Simulation summary

| crystal | symmetry | case | theory | remark | result |
|---|---|---|---|---|---|
| Mo3Se8Ta | #6 | As substituting for Se (AsSe) (site 7 of 8), 12.5% As substitution | r2SCAN | doubtful: the average over energy may be far from the value at the Fermi level itself, and can even change the other way | electronic DOS in a window of about ±0.4 eV centered on the Fermi energy 0.377 states/eV per atom |
| CSc5Se4 | #87 | I substituting for Se (ISe), substitution level 1/12 | HSE03 | - | electronic DOS in a window of about ±0.4 eV centered on the Fermi energy 0.427 states/eV per atom |
| Fe4Ni5Rh4 | #2 | neutral Ni antisite on the Fe site (NiFe), supercell size: 26 atoms | r2SCAN+rVV10 | - | electronic DOS in a window of about ±0.4 eV centered on the Fermi energy 0.764 states/eV per atom; electron spin polarization in an energy window around EF -37.27 %; total spin moment per cell 36.56 Bohr magnetons; maximum local spin moment 3.261 Bohr magnetons |
| Ge4Sb2SeTe5 | #6 | - | HSE06 | - | electronic DOS in a window of about ±0.4 eV centered on the Fermi energy 0.203 states/eV per atom |
| MoS8Ta2W | #44 | P substituting for S (PS) (site 3 of 4), substitution level 1/16 | HSE06+D3(BJ) | - | electronic DOS in a window of about ±0.4 eV centered on the Fermi energy 0.237 states/eV per atom |
| Hf6VSb2 | P31m | - | r2SCAN+SOC | - | electronic DOS in a window of about ±0.4 eV centered on the Fermi energy 0.729 states/eV per atom |
| Ti2PtCuAl2 | P-6m2 | Hf substituting for Ti, 1 in 16 | AM05 | doubtful: the cells may differ in a second way, such as a distortion that only some of them made, so their differences needn't come from the stated change | electronic DOS in a window of about ±0.4 eV centered on the Fermi energy 0.730 states/eV per atom |
| CuFeGa2Rh4 | #123 | neutral Rh vacancy defect (VRh), supercell size: 32 atoms | PBEsol | - | electronic DOS in a window of about ±0.4 eV centered on the Fermi energy 0.596 states/eV per atom; electron spin polarization in an energy window around EF -13.75 %; total spin moment per cell 17.49 Bohr magnetons; maximum local spin moment 3.204 Bohr magnetons |
| Ta2W3C5 | Amm2 | neutral Ta vacancy, 30-atom cell | v2-sregTM | - | electronic DOS in a window of about ±0.4 eV centered on the Fermi energy 0.433 states/eV per atom |
| BLaPt2 | #153 | Sr substituting for La (SrLa), substitution level 1/9 | r2SCAN+SOC | - | electronic DOS in a window of about ±0.4 eV centered on the Fermi energy 0.273 states/eV per atom |
| SnTi2 | #194 | - | TASK | - | electronic DOS in a window of about ±0.4 eV centered on the Fermi energy 0.664 states/eV per atom |
| Ga2NV3 | #213 | P substituting for N (P_N), substitution level 1/4 | r2SCAN | - | electronic DOS in a window of about ±0.4 eV centered on the Fermi energy 0.612 states/eV per atom |
| Fe2O9ScSr3 | #164 | Ba substituting for Sr (BaSr) (site 2 of 2), substitution level 1/9 | r2SCAN | - | electronic DOS in a window of about ±0.4 eV centered on the Fermi energy 0.154 states/eV per atom; total spin moment per cell 21 Bohr magnetons; maximum local spin moment 3.030 Bohr magnetons |
| AsBiCd2Cs2 | #99 | neutral As vacancy defect (VAs), supercell size: 24 atoms | PBEsol | - | electronic DOS in a window of about ±0.4 eV centered on the Fermi energy 0.174 states/eV per atom |
| AlB2-type B2Hf | #191 | Mo substituting for Hf (MoHf), substitution level 1/8 | LDA+SOC | - | electronic DOS in a window of about ±0.4 eV centered on the Fermi energy 0.162 states/eV per atom |
| Al6BaPt4 | #187 | neutral Al vacancy defect (VAl) (12-fold site), supercell size: 33 atoms | PBEsol | - | electronic DOS in a window of about ±0.4 eV centered on the Fermi energy 0.393 states/eV per atom |
| HfNb2Se6 | - | Ta substituting for Nb (TaNb) in a sheet, substitution level 1/6 | HSE06 | doubtful: the cells may differ in a second way, such as a distortion that only some of them made, so their differences needn't come from the stated change | electronic DOS in a window of about ±0.4 eV centered on the Fermi energy 0.124 states/eV per atom |
| Au3In2NiPd3 | #8 | - | HSEsol | - | electronic DOS in a window of about ±0.4 eV centered on the Fermi energy 0.283 states/eV per atom; energy of mixing ΔE_mix (reference states: Pd4Au3In2 and Ni4Au3In2, both in space group C2/m) 16.21 meV atom⁻¹ |
| CuInNi4 | #216 | neutral In antisite on the Ni site (InNi), supercell size: 24 atoms | HSE06 | not the ground state; doubtful | electronic DOS in a window of about ±0.4 eV centered on the Fermi energy 0.580 states/eV per atom |
| Fe5PdPt4 | #10 | Al substituting for Fe (AlFe) (next to 4 Fe, 2 Pd and 6 Pt), substitution level 1/20 | PBEsol | - | electronic DOS in a window of about ±0.4 eV centered on the Fermi energy 0.750 states/eV per atom; electron spin polarization in an energy window around EF -36.92 %; total spin moment per cell 60.98 Bohr magnetons; maximum local spin moment 2.937 Bohr magnetons |
| Bi3Ga3Y10 | #189 | neutral Y vacancy defect (VY) (next to 2 Bi, 3 Ga and 10 Y), supercell size: 32 atoms | r2SCAN | - | electronic DOS in a window of about ±0.4 eV centered on the Fermi energy 0.751 states/eV per atom |
| FeMn2O9Sr3 | #156 | Na substituting for Sr (NaSr) (site 2 of 3), substitution level 1/9 | LDA | - | electronic DOS in a window of about ±0.4 eV centered on the Fermi energy 0.393 states/eV per atom; electron spin polarization in an energy window around EF 20.57 %; total spin moment per cell 11.06 Bohr magnetons; maximum local spin moment 2.585 Bohr magnetons |
| CuGaZr | #62 | Fe substituting for Cu (FeCu), substitution level 1/8 | PBEsol | - | electronic DOS in a window of about ±0.4 eV centered on the Fermi energy 0.677 states/eV per atom |
| Nb14SnZn | #123 | neutral Nb vacancy defect (VNb) (site 5 of 5), supercell size: 32 atoms | r2SCAN+D3(BJ)-ATM | - | electronic DOS in a window of about ±0.4 eV centered on the Fermi energy 0.988 states/eV per atom |
| IrLaNi2 | #160 | Fe substituting for Ir (FeIr), substitution level 1/8 | SOGGA | - | electronic DOS in a window of about ±0.4 eV centered on the Fermi energy 0.895 states/eV per atom; electron spin polarization in an energy window around EF -4.11 %; total spin moment per cell 2.863 Bohr magnetons; maximum local spin moment 2.394 Bohr magnetons |
| cubic perovskite BaNbO3 | #221 | Zr substituting for Nb (ZrNb), 25% Zr substitution | PBEsol | - | electronic DOS in a window of about ±0.4 eV centered on the Fermi energy 0.244 states/eV per atom |
| Au4Ca3Sn | #166 | Pb substituting for Sn (PbSn), substitution level 1/4 | optB88-vdW | - | electronic DOS in a window of about ±0.4 eV centered on the Fermi energy 0.407 states/eV per atom |
| Al8Mn4Y | #139 | - | PBEsol | - | electronic DOS in a window of about ±0.4 eV centered on the Fermi energy 0.690 states/eV per atom |
| Au14CuGe | #38 | neutral Ge antisite on the Au site (GeAu) (site 4 of 7), supercell size: 32 atoms | r2SCAN | - | electronic DOS in a window of about ±0.4 eV centered on the Fermi energy 0.309 states/eV per atom |
| Hf3S4Te2 | #164 | neutral Te antisite on the Hf site (TeHf) (3-fold site), supercell size: 36 atoms | r2SCAN+D3(BJ) | - | electronic DOS in a window of about ±0.4 eV centered on the Fermi energy 0.146 states/eV per atom |
| Hf3ZrRh2 | P4/mmm | neutral Hf vacancy (13-fold site), 24-atom cell | r2SCAN | - | electronic DOS in a window of about ±0.4 eV centered on the Fermi energy 0.794 states/eV per atom |
| AgPd5Y2 | #139 | Mg substituting for Ag (MgAg), substitution level 1/4 | N12 | doubtful | electronic DOS in a window of about ±0.4 eV centered on the Fermi energy 0.160 states/eV per atom |